Calculated properties

[DFT-PBEsol] in-plane Ru diffusion at the Rh(111)/TiN(111) coincidence interface (Ti-terminated TiN), 16:13 coincidence cell, rotation angle 13.9°, TiN strained by -0.4% and -0.4% (remark: the same calculation in r2SCAN missed its lab check; an idealized interface; metastable, as the host can rebuild around the defect): relative energy of the substitutional Ru–vacancy pair on Rh sites, referenced to the most stable Ru state there = 1.49 eV
[RPBE//r2SCAN+rVV10] Si(111) surface with each topmost Si atom bonded to one H atom, etch step (*Si)SiI3 + HI(g) → *SiH + SiI4(g) (HI breaking the last Si-Si back bond; once the site has reacted with 2 HI), cell area 1.15 nm² (remark: r2SCAN+rVV10 missed its lab check on barriers; a lower path may exist; other bonds change too): E(TS) − E(adsorbed reactants) = 1.83 eV, ΔE‡ measured from the separated reactants = 1.88 eV, effective barrier (largest energy rise from an earlier to a later state along the pathway, including desorption) = 1.88 eV
[DFT-HSE06] ZrSiO4 (I41/amd), vacancy of O next to a vacancy of O, charge -3, spin 1/2, about C1 symmetry, nucleus: Zr with 6 O at 2.20 to 2.68 Å and 1 Zr at 3.09 Å, with the most spin (remark: hardly checked against measurements for such a metal; the orbital term is left out, and may be large; the isotropic part lacks core polarization): axial hyperfine parameter b of ⁹¹Zr (defined by A∥ = a + 2b) = 15.0 MHz
[harmonic transition-state theory on rev-vdW-DF2] CH3CHCH* → CH2CHCH* + H* on the Al-terminated Ni2Al3(10-11) surface (remark: this method missed its lab check on barriers): decadic logarithm of the forward rate coefficient in s⁻¹ at 200 °C = 3.0, decadic logarithm of the forward rate coefficient in s⁻¹ at 300 °C = 4.7, decadic logarithm of the forward rate coefficient in s⁻¹ at 400 °C = 5.9, base-10 logarithm of the per-site reverse rate constant in s⁻¹ at 300 °C and unit coverages = 1.1
[r2SCAN ΔSCF] diamond-cubic Ge (Fd-3m, no. 227), substitutional indium adjacent to a lithium interstitial, at the measured lattice, charge 0, atom: Li with 9 Ge at 2.57 to 2.87 Å and 1 In at 2.59 Å, part of the defect (remark: such values missed their lab check, which had only other elements; one k-point can split like atoms by about 0.3 eV): Li 1s core-level binding energy shift relative to interstitial Li in charge state +1 = -0.35 eV, initial-state component of the Li 1s XPS chemical shift, referenced to the lithium interstitial in the +1 charge state = -0.35 eV, final-state component of the Li 1s CLS (vs. Li_i with q = +1) = 0.00 eV
[rev-vdW-DF2] unmodified tungsten (110), ordered monolayer of the thiol C11H25NS (R-SH → RS* + ½ H2, R = 11-aminoundecyl), areal density 4.72 nm⁻², 1-molecule supercell (remark: this kind of calculation missed its lab check; such changes were mostly too negative): work function difference (coated minus uncoated) = -3.05 eV
[r2SCAN+rVV10] otherwise clean InP(111)A 2×2 surface, reaction C(CH3)3* → H* + CH2C(CH3)2(g) (β-hydride elimination; the group's β H atom goes to the In atom that bore the alkyl) at two bonded surface atoms (In-C(CH3)3 and bare P), 1.80 nm² supercell: difference in zero-point energy between the separated products and the reactant state (products minus reactant) = -0.17 eV
[DFT-PBEsol] Ru (P63/mmc), randomly placed Mn atoms on Ru sites, 3.1 per 100 lattice sites, begun with parallel moments: RMS atomic displacement from lattice sites = 0.02 Å, ε₁,max over all cells, relative to the perfect crystal at equal volume, ±2 points = 0.2 %
[ωB97M-V//r2SCAN+rVV10] NiF2(110) facet, reaction Ni(py)* + pyridine(g) → Ni(py)2* (py = pyridine) at a top Ni atom (originally bonded to 5 F), 1.20 nm² supercell (remark: not checked against measurements; a state may be metastable): ΔE_uptake of the ligand = -0.46 eV
[DFT-HSE06] wurtzite ZnO, copper substituting for zinc adjacent to an oxygen monovacancy, N↑ − N↓ equivalent to 1 μB at q = +2 and 0 μB at q = +1 (remark: from an extrapolated curve; such barriers missed their lab check, and real ones can be far lower): classical barrier to hole trapping by the defect in charge state +1, from configuration-coordinate curves = 0.15 eV
[HSE06 on r2SCAN geometries] am-Ga2O3, O atom (bonded to 3 Ga; 2.84 Å from the defect) at an O vacancy (charge +2; the missing O was bonded to 3 Ga; nearest metals Ga at 2.2 Å, Ga at 2.5 Å, Ga at 2.5 Å, Ga at 3.0 Å and Ga at 3.6 Å) (remark: such values missed their lab check; a learned potential made the glass): ¹⁷O NMR quadrupolar coupling parameter C_Q = 6.77 MHz
[r2SCAN+rVV10//rev-vdW-DF2] Mo((CH3)3CN)2Cl2* → Mo((CH3)3CN)2Cl* + Cl* on Mo(110) with 11.4 Si nm⁻² preadsorbed, supercell area of 1.75 nm² (remark: the same calculation in rev-vdW-DF2 missed its lab check on clean surfaces' barriers; the surface itself rearranges): transition-state energy referenced to the vapour-phase reactant = -2.73 eV
[RPBE] interstitial H at the coincidence interface of Al-terminated θ-CuAl2(001) with Ta-terminated WC-type TaN(0001), one solute atom per 1.08 nm², matched at 3:15 surface cells, rotated by 15°, TaN strained by 0.1% and -3.7% (remark: the same calculation in r2SCAN missed its lab check; an idealized interface, with no sites tried inside the TaN; the conductor would break within itself first; the fracture surfaces are metastable): Rice-Wang change in work of separation per solute atom, solute on the CuAl2 fracture surface (negative if embrittling) = -0.33 eV
[r2SCAN on r2SCAN+rVV10 geometries] pristine α-Al2O3(0001), surface Al atom (bonded to H and 3 O; 0.5 Å above the adsorbate-free surface's top heavy atom) beside the adsorbed product of the step SiH3* → SiH2* + H* (earlier: SiH3(NiPr2) dissociates at its bond to NiPr2), adsorbate coverage of 0.73 per nm² (remark: the product may have lower forms): net Bader charge of the aluminum atom in the ground state = 2.42 e, Bader charge of Al with the core hole (hole charge included) = 2.75 e
[binary-encounter-Bethe (BEB) theory on G0W0 levels//ωB97X-D3(BJ)] gaseous GeBr3, name: tribromogermyl radical (remark: not checked against measurements): total electron impact ionisation cross-section at 70 eV = 16.1 Å², total electron impact ionisation cross-section at 100 eV = 14.9 Å², total electron impact ionisation cross-section at 200 eV = 11.0 Å², total electron impact ionisation cross-section at 500 eV = 6.06 Å², total electron impact ionisation cross-section at 1000 eV = 3.58 Å²
[r2SCAN+rVV10//rev-vdW-DF2] surface reaction SiH3CH3* → SiH2CH3* + H* on the silicon-terminated (111) face of C54-phase TiSi2 at an initial C6H6 coverage of 1.7 per nm², supercell area of 1.82 nm² (remark: the same calculation in rev-vdW-DF2 missed its lab check on clean surfaces' barriers; it binds differently on the clean surface; the clean surface's cell may differ in width; the clean surface's value is doubtful): transition-state destabilisation relative to the clean surface, both energies referenced to the gas (positive = less stable) = 0.02 eV
[r2SCAN ΔSCF on r2SCAN+rVV10 geometries] amorphous SiO2 surface with OH at an areal density of 4.1 nm⁻², Cl atom (in ClOV; bonded to V) of the adsorbed product of the step O-H* + O-VOCl2* → (O)2VOCl* + HCl (earlier: VOCl3 binds at O-H and loses Cl as HCl), adsorbate coverage of 0.69 per nm² (remark: not checked against measurements; one small patch, and a learned potential made the glass; the surface is metastable, as it has a lower form; the product may have lower forms): Cl 2p3/2 core-level shift (CLS) from the line of Cl bound to V in gas-phase VOCl3 = -0.71 eV, Cl 2p3/2 binding-energy shift excluding final-state relaxation, relative to Cl bound to V in gaseous VOCl3 = -0.11 eV, final-state term of ΔBE(Cl 2p3/2) vs. gas-phase VOCl3 (reference Cl bonded to V) = -0.60 eV
[optB88-vdW//rev-vdW-DF2] *AlHCl2 → *AlCl2 + *H on the Al/Ru-terminated RuAl(110) facet (remark: the same calculation in rev-vdW-DF2 missed its lab check; the top lies below the separated reactants or products): activation barrier relative to the adsorbed reactant = 0.05 eV, transition-state energy referenced to the vapour-phase reactant = -2.78 eV
[DFT-PBEsol] hexagonal Co (P6_3/mmc, no. 194), step along [0001] on the (10-10) surface, vicinal surface: (3-1-20), unreconstructed, step height: one layer, terrace width: 6.1 Å, terrace termination: short d12, edge termination: lowest PBEsol energy, min. CN: 7 (Co) (remark: the same calculation in r2SCAN+rVV10 missed its lab check): step formation energy E_step per unit cell along the step = 641 meV, step energy per unit length = 161.8 meV/Å
[PBEsol ΔSCF on HSE06 geometries] Al2O3/Si(001) stack, O atom (bonded to 2 Al at 1.72 to 1.76 Å with an angle of 139°; 3.2 Å from the defect's centre; 1.9 Å into the amorphous Al2O3 from the interface) at a Si dangling bond (backed by three Si) with P in place of the Si (charge 0; 0.7 Å into the Si from the interface) in a stack (remark: atoms' shifts narrowly missed their lab check; one small model of the interface): O 1s core-level shift (CLS) referenced to the same atom in the defect-free cell = -0.21 eV, O 1s binding-energy shift excluding final-state screening, vs. the same atom with no defect = -0.17 eV, final-state relaxation contribution to the O 1s BE shift vs. the same atom with no defect = -0.04 eV
[G0W0@ωB97X-D3(BJ)//ωB97X-D3(BJ)] gaseous IrO2, name: iridium dioxide (remark: not checked against measurements): binding energy of occupied level 1, counted from the highest, with levels of like energy grouped = 10.8 eV, binding energy of occupied level 2, counted from the highest, with levels of like energy grouped = 11.2 eV, binding energy of occupied level 3, counted from the highest, with levels of like energy grouped = 11.9 eV, binding energy of occupied level 4, counted from the highest, with levels of like energy grouped = 12.6 eV, binding energy of occupied level 5, counted from the highest, with levels of like energy grouped = 12.8 eV, binding energy of occupied level 6, counted from the highest, with levels of like energy grouped = 15.7 eV
[HSE06-D3(BJ)//r2SCAN+rVV10] CuCl(110) facet, reaction Cu* + Cl* + H2(g) → Cu vacancy + CuH(g) + HCl(g) at a top Cu atom (originally bonded to 3 Cl), 1.60 nm² supercell (remark: r2SCAN+rVV10 missed its lab check on which materials etch; the whole slab distorted, so it may not be the real surface): net reaction energy per atom removed = 3.97 eV
[rev-vdW-DF2] reaction Ir(hfac)(CO)2* → Ir(CF3C(O)CC(CF3)O)(CO)2* + H* on Ir(111) precovered with 1.2 hfac per nm², 1.61 nm² cell, hfac: hexafluoroacetylacetonate: C-H bond length in the transition state (breaking bond) = 1.50 Å, rigid-slab imaginary frequency at the first-order saddle point, given as a positive number = 761 cm^-1, Bader charge on the adsorbate in the transition state (net) = -0.94 e, E_ZPE(TS) − E_ZPE(IS) = -0.24 eV
[r2SCAN+rVV10] orthorhombic (Pca2_1) Hf0.5Zr0.5O2(001) ferroelectric capacitor with Mo(110) electrodes at zero bias, 8 cation planes thick, ordered alloy, bcc Mo strained to fit the film, abrupt single-domain model, polarization counted from cubic fluorite, with Pt in place of the metal of the electrode's first plane at its top interface, polarized away from the top interface, at the interface that the polarization points away from (remark: not checked against measurements; an electrode reconstructed): out-of-plane separation Δz between the film's outermost cations and the electrode's terminating plane = 3.15 Å, rumpling of the electrode's first atomic plane = 0.08 Å, areal charge density σ of the nearer electrode half from Bader analysis = 0.95 e/nm², average Bader charge per O atom in the film's outermost O layer = -1.18 e, max. height of film O above the film's terminating cation layer = 1.17 Å
[PBEsol ΔSCF on r2SCAN+rVV10 geometries] Si0.5Ge0.5(100)-(2×1), with one H on each dimer atom, surface Ge atom (bonded to H and 2 Ge, and to Zn of the adsorbate; 0.1 Å above the adsorbate-free surface's top heavy atom) beside reacted ZnMe2 (split into CH3Zn (on Ge) and CH3 (on Si)), coverage 0.82 per nm² (remark: its lab check passed, but had no case like this; one random arrangement of the alloy; a 3p hole stands in for the 3d one; other products may be lower): Ge 3d5/2 binding energy (referenced to the vacuum level of the adsorbate-free surface, calibrated to one measured line) = 33.69 eV, Ge 3d5/2 core-level shift with respect to the substrate line = 0.00 eV
[DFT-r2SCAN] a-InGaO (In:Ga = 1:5), Ga atom (bonded to 5 O; to 6 O without the defect; 1.96 Å from the defect) at an O vacancy (charge 0; the missing O was bonded to 3 Ga; nearest metals Ga at 1.5 Å, Ga at 2.0 Å, Ga at 2.1 Å, In at 3.5 Å and Ga at 3.7 Å) (remark: such values missed their lab check; a learned potential made the glass): nuclear quadrupole coupling constant C_Q of ⁷¹Ga = 11.8 MHz, quadrupolar asymmetry parameter ηQ = 0.32
[RPBE//r2SCAN+rVV10] Br-substituted hexagonal La2O3(0001), initially bare, with 5.8 O per nm² each swapped for 2 Br, 1.20 nm² supercell (remark: a rebuilt layer, which a real surface needn't reach): E_vac(modified) − E_vac(unmodified), each relative to the potential deep in the slab = 1.59 eV
[RPBE] in-plane Si diffusion at the Ir(111)/TiN(111) coincidence interface (Ti-terminated TiN), 16:13 coincidence cell, rotation angle 13.9°, TiN strained by 0.8% and 0.8% (remark: the same calculation in r2SCAN missed its lab check; an idealized interface): relative stability of substitutional Si (energy above the lowest-energy Si state there) = 0.00 eV
[rev-vdW-DF2] the reaction Ni(CH2CHCH2)2* → Ni(CH2CHCH2)(CH2CHCH)* + H* on Si-terminated NiSi2(111) precovered with 5.2 CH3 per nm², 1.15 nm² cell: C-H bond length in the transition state (breaking bond) = 1.56 Å, rigid-slab imaginary frequency at the first-order saddle point, given as a positive number = 703 cm^-1, Bader charge on the adsorbate in the transition state (net) = -1.77 e, E_ZPE(TS) − E_ZPE(IS) = -0.21 eV
[DFT-r2SCAN] amorphous In-Ga-Zn oxide (In:Ga:Zn = 1:2:1), Ga atom (neighbours O at 1.86, 1.87 and 1.90 Å; H at 1.56 Å; nearest metal Ga at 2.99 Å; 1.56 Å from the defect) at interstitial H (charge -1; as H on metal; nearest metals Ga at 1.6 Å, Zn at 2.2 Å, Zn at 2.6 Å, Ga at 3.1 Å and Ga at 3.2 Å) (remark: such values missed their lab check; a learned potential made the glass; usually not the lowest form at this charge; includes a lasting rearrangement of the glass): nuclear quadrupole coupling constant C_Q of ⁷¹Ga = -20.1 MHz, quadrupolar asymmetry parameter ηQ = 0.67
[optB86b-vdW on r2SCAN geometries] cubic TiN (Fm-3m, no. 225), beryllium diffusing by the vacancy mechanism, Ti-substitutional, in a pair with V_Ti, rich limits at Δμi = 0 or zero vacancy formation energy, whichever is reached first, without other compounds (remark: the same calculation in r2SCAN missed its lab check; diffusion in real samples may be far faster): activation energy for diffusion including vacancy formation in the titanium-rich limit = 5.47 eV, activation energy for diffusion including vacancy formation in the nitrogen-rich limit = 2.96 eV
[PBEsol on HSE06 geometries] baddeleyite-type HfO2, rhodium substituting for hafnium, charge 0, spin 1/2, about C1 symmetry, nucleus: Rh with 6 O at 1.91 to 2.17 Å, part of the defect and with the most spin (remark: transition-metal guests' couplings missed their lab check; the orbital term is left out, and may be large): ¹⁰³Rh isotropic hyperfine coupling constant A_iso = 20.8 MHz, anisotropic ¹⁰³Rh hyperfine constant b (A∥ = a + 2b) = 19.3 MHz